Within PBEsol, O6RuSr2Ti (I4/m, tetragonal) is found to have a unit-cell parameter a of 5.502 Å, a c-axis lattice parameter of 7.788 Å, a mass density of 5.919 g/cm3 and a mean nearest-neighbour distance of 2.093 Å.